Calculated properties

formula; case; method; remark; initial-state O 1s core-level binding energy shift relative to the O average in the defect-free film [eV]; initial-state contribution to the O 1s binding energy shift, referenced to the same atom with no defect present [eV]
amorphous indium gallium zinc oxide with an atomic ratio of In:Ga:Zn = 4:2:3; "O atom (bonded to 1 Ga and 3 Zn; 2.98 Å from the defect) at interstitial H (charge -1; as H on metal; nearest metals Zn at 1.7 Å, In at 2.0 Å, Zn at 2.4 Å, Ga at 3.2 Å and In at 3.2 Å)"; r2SCAN; "not checked against measurements; a learned potential made the glass; usually not the lowest form at this charge; without the cell's charged background, about 0.2 eV higher per unit of positive charge; with the core hole its sign may differ"; 0.00; -0.13
amorphous In-Ga mixed oxide with a molar In-to-Ga ratio of 3:1; "O atom (bonded to 3 In; to 4 In without the defect; 3.57 Å from the defect) at interstitial H (charge -1; as a hydroxyl; nearest metals In at 2.4 Å, In at 2.5 Å, In at 2.6 Å, Ga at 2.9 Å and In at 2.9 Å)"; r2SCAN; "not checked against measurements; a learned potential made the glass; it may ionize in a larger cell; metals trap two of the electrons, and in HSE06 such forms are almost never as stable as charge +1; without the cell's charged background, about 0.2 eV higher per unit of positive charge; with the core hole its sign may differ"; -0.56; -0.73
amorphous In-Ga-Zn oxide (In:Ga:Zn = 2:1:1); "O atom (bonded to 2 In and 2 Zn; 2.78 Å from the defect) at an O vacancy (charge +2; the missing O was bonded to 3 In; nearest metals In at 2.2 Å, In at 2.5 Å, Ga at 2.7 Å, Zn at 2.7 Å and Zn at 2.8 Å)"; r2SCAN; "not checked against measurements; a learned potential made the glass; includes a lasting rearrangement of the glass; without the cell's charged background, about 0.2 eV higher per unit of positive charge; with the core hole its sign may differ"; 0.82; 0.60
amorphous form of InGaZnO4; "O atom (bonded to 3 Ga; 2.75 Å from the defect) at interstitial H (charge -1; as a hydroxyl; nearest metals Zn at 2.1 Å, Ga at 2.4 Å, In at 2.5 Å, Zn at 2.6 Å and Zn at 2.7 Å)"; r2SCAN; "not checked against measurements; a learned potential made the glass; metals trap two of the electrons, and in HSE06 such forms are almost never as stable as charge +1; includes a lasting rearrangement of the glass; without the cell's charged background, about 0.2 eV higher per unit of positive charge; with the core hole its sign may differ"; 0.32; -0.13
amorphous In-Ga-Zn oxide (In:Ga:Zn = 1:2:1); "O atom (bonded to 1 In and 2 Ga; 2.78 Å from the defect) at an O vacancy holding one H (charge -1; as H on metal; the missing O was bonded to 1 In, 2 Ga and 1 Zn; nearest metals Zn at 1.8 Å, In at 2.2 Å, Ga at 2.4 Å, Ga at 3.1 Å and Zn at 3.4 Å)"; r2SCAN; "not checked against measurements; a learned potential made the glass; it may ionize in a larger cell; metals trap two of the electrons, and in HSE06 such forms are almost never as stable as charge +1; without the cell's charged background, about 0.2 eV higher per unit of positive charge; with the core hole its sign may differ"; -0.14; -0.33
amorphous In-Zn mixed oxide with a molar In-to-Zn ratio of 1:3; "O atom (bonded to 1 In and 3 Zn; 3.78 Å from the defect) at interstitial H (charge -1; as a hydroxyl; nearest metals Zn at 2.0 Å, Zn at 2.2 Å, Zn at 2.6 Å, In at 2.6 Å and Zn at 2.7 Å)"; r2SCAN; "not checked against measurements; a learned potential made the glass; it may ionize in a larger cell; metals trap two of the electrons, and in HSE06 such forms are almost never as stable as charge +1; without the cell's charged background, about 0.2 eV higher per unit of positive charge; with the core hole its sign may differ"; -0.13; -0.07
amorphous indium gallium zinc oxide with an atomic ratio of In:Ga:Zn = 2:1:2; "O atom (bonded to 2 In and 2 Zn; 3.67 Å from the defect) (the lower in shift of 2 such) at interstitial H (charge -1; as H on metal; nearest metals Zn at 1.6 Å, In at 2.0 Å, Zn at 2.8 Å, Zn at 3.5 Å and Zn at 3.6 Å)"; r2SCAN; "not checked against measurements; a learned potential made the glass; usually not the lowest form at this charge; without the cell's charged background, about 0.2 eV higher per unit of positive charge; with the core hole its sign may differ"; 0.12; 0.04
amorphous indium gallium zinc oxide with an atomic ratio of In:Ga:Zn = 1:1:2; "O atom (bonded to 2 In and 2 Zn; 3.44 Å from the defect) at interstitial H (charge +1; as a hydroxyl; nearest metals Zn at 2.4 Å, Zn at 2.6 Å, Zn at 2.9 Å, In at 2.9 Å and In at 3.4 Å)"; r2SCAN; "not checked against measurements; a learned potential made the glass; without the cell's charged background, about 0.2 eV higher per unit of positive charge; with the core hole its sign may differ"; 0.05; 0.18
amorphous In-Ga-Zn oxide (In:Ga:Zn = 4:1:1); "O atom (bonded to 2 In and 1 Ga; 3.95 Å from the defect) at an O vacancy holding one H (charge -1; as H on metal; the missing O was bonded to 4 In; nearest metals In at 1.8 Å, In at 2.0 Å, In at 2.6 Å, In at 2.8 Å and In at 3.4 Å)"; r2SCAN; "not checked against measurements; a learned potential made the glass; it may ionize in a larger cell; metals trap two of the electrons, and in HSE06 such forms are almost never as stable as charge +1; without the cell's charged background, about 0.2 eV higher per unit of positive charge; with the core hole its sign may differ"; 0.00; 0.24
amorphous indium gallium zinc oxide with an atomic ratio of In:Ga:Zn = 1:3:2; "O atom (bonded to 2 In and 1 Ga; 3.49 Å from the defect) at interstitial H (charge -1; as a hydroxyl; nearest metals Ga at 2.4 Å, Ga at 2.5 Å, Ga at 2.5 Å, Ga at 2.7 Å and In at 3.3 Å)"; r2SCAN; "not checked against measurements; a learned potential made the glass; it may ionize in a larger cell; metals trap two of the electrons, and in HSE06 such forms are almost never as stable as charge +1; without the cell's charged background, about 0.2 eV higher per unit of positive charge; with the core hole its sign may differ"; -0.41; 0.23
amorphous indium gallium zinc oxide with an atomic ratio of In:Ga:Zn = 2:2:1; "O atom (bonded to 2 In and 1 Ga; 3.73 Å from the defect) at interstitial H (charge +1; as a hydroxyl; nearest metals Ga at 2.4 Å, In at 2.6 Å, In at 2.7 Å, In at 3.0 Å and Ga at 3.3 Å)"; r2SCAN; "not checked against measurements; a learned potential made the glass; includes a lasting rearrangement of the glass; without the cell's charged background, about 0.2 eV higher per unit of positive charge; with the core hole its sign may differ"; 0.45; 0.26
amorphous indium gallium zinc oxide with an atomic ratio of In:Ga:Zn = 3:2:1; "O atom (bonded to 3 In and 1 Ga; 3.69 Å from the defect) at interstitial H (charge -1; as H on metal; nearest metals In at 1.9 Å, In at 1.9 Å, Zn at 2.7 Å, In at 3.2 Å and In at 3.3 Å)"; r2SCAN; "not checked against measurements; a learned potential made the glass; usually not the lowest form at this charge; without the cell's charged background, about 0.2 eV higher per unit of positive charge; with the core hole its sign may differ"; 0.21; -0.09
amorphous indium gallium zinc oxide with an atomic ratio of In:Ga:Zn = 10:1:1; "O atom (bonded to 4 In; 2.77 Å from the defect) at an O vacancy (charge +2; the missing O was bonded to 2 In, 1 Ga and 1 Zn; nearest metals Zn at 1.9 Å, In at 2.3 Å, In at 2.5 Å, Ga at 2.5 Å and Ga at 3.6 Å)"; r2SCAN; "not checked against measurements; a learned potential made the glass; without the cell's charged background, about 0.2 eV higher per unit of positive charge; with the core hole its sign may differ"; 0.71; 0.23
amorphous In-Ga oxide (In:Ga = 2:1); "O atom (bonded to 3 In; 3.80 Å from the defect) at interstitial H (charge +1; as a hydroxyl; nearest metals In at 2.5 Å, In at 2.6 Å, Ga at 2.6 Å, In at 2.6 Å and In at 2.7 Å)"; r2SCAN; "not checked against measurements; a learned potential made the glass; without the cell's charged background, about 0.2 eV higher per unit of positive charge; with the core hole its sign may differ"; -0.33; 0.07
amorphous In-Ga mixed oxide with a molar In-to-Ga ratio of 1:1; "O atom (bonded to 2 In and 1 Ga; to 3 In and 1 Ga without the defect; 2.07 Å from the defect) at an O vacancy (charge +2; the missing O was bonded to 4 In; nearest metals In at 2.1 Å, In at 2.2 Å, In at 2.5 Å, In at 2.7 Å and Ga at 3.7 Å)"; r2SCAN; "not checked against measurements; a learned potential made the glass; without the cell's charged background, about 0.2 eV higher per unit of positive charge; with the core hole its sign may differ"; 0.01; -0.03
amorphous In-Ga mixed oxide with a molar In-to-Ga ratio of 1:2; "O atom (bonded to 3 Ga; 3.21 Å from the defect) at interstitial H (charge -1; as a hydroxyl; nearest metals Ga at 2.5 Å, In at 2.6 Å, Ga at 2.6 Å, In at 2.8 Å and Ga at 2.9 Å)"; r2SCAN; "not checked against measurements; a learned potential made the glass; metals trap two of the electrons, and in HSE06 such forms are almost never as stable as charge +1; includes a lasting rearrangement of the glass; without the cell's charged background, about 0.2 eV higher per unit of positive charge; with the core hole its sign may differ"; 0.24; -0.63
amorphous indium gallium zinc oxide with an atomic ratio of In:Ga:Zn = 1:3:6; "O atom (bonded to 1 Ga and 2 Zn; 3.93 Å from the defect) at an O vacancy holding one H (charge -1; as H on metal; the missing O was bonded to 1 Ga and 2 Zn; nearest metals Ga at 1.5 Å, Zn at 1.7 Å, Zn at 1.8 Å, Zn at 2.7 Å and Ga at 3.3 Å)"; r2SCAN; "not checked against measurements; a learned potential made the glass; metals trap two of the electrons, and in HSE06 such forms are almost never as stable as charge +1; without the cell's charged background, about 0.2 eV higher per unit of positive charge; with the core hole its sign may differ"; 0.17; -0.16
amorphous indium gallium zinc oxide with an atomic ratio of In:Ga:Zn = 3:1:1; "O atom (bonded to 1 In and 3 Zn; 2.96 Å from the defect) at an O vacancy holding one H (charge -1; as H on metal; the missing O was bonded to 2 In and 1 Zn; nearest metals In at 1.6 Å, In at 2.1 Å, In at 2.2 Å, Zn at 2.6 Å and Zn at 3.1 Å)"; r2SCAN; "not checked against measurements; a learned potential made the glass; it may ionize in a larger cell; metals trap two of the electrons, and in HSE06 such forms are almost never as stable as charge +1; without the cell's charged background, about 0.2 eV higher per unit of positive charge; with the core hole its sign may differ"; 0.28; 0.33
amorphous In-Zn mixed oxide with a molar In-to-Zn ratio of 1:1; "O atom (bonded to 2 In and 2 Zn; 2.96 Å from the defect) at interstitial H (charge -1; as H on metal; nearest metals Zn at 1.7 Å, In at 1.8 Å, In at 3.1 Å, Zn at 3.1 Å and In at 3.3 Å)"; r2SCAN; "not checked against measurements; a learned potential made the glass; usually not the lowest form at this charge; includes a lasting rearrangement of the glass; without the cell's charged background, about 0.2 eV higher per unit of positive charge; with the core hole its sign may differ"; -0.23; 0.06
amorphous form of Ga2O3; "O atom (bonded to 3 Ga; 2.77 Å from the defect) at interstitial H (charge -1; as H on metal; nearest metals Ga at 1.5 Å, Ga at 3.0 Å, Ga at 3.1 Å, Ga at 3.1 Å and Ga at 3.2 Å)"; r2SCAN; "not checked against measurements; a learned potential made the glass; usually not the lowest form at this charge; without the cell's charged background, about 0.2 eV higher per unit of positive charge; with the core hole its sign may differ"; 0.21; -0.11